Calculations on La<sub>2</sub>InGaO<sub>6</sub> [P2<sub>1</sub>/c] with r²SCAN yield a formation energy of -2.9 eV atom⁻¹.
Calculations on CaNb(BO<sub>3</sub>)<sub>2</sub> [R-3] with HSE yield a largest unsigned sphere-projected magnetic moment among niobium sites of 0.50 μ_B.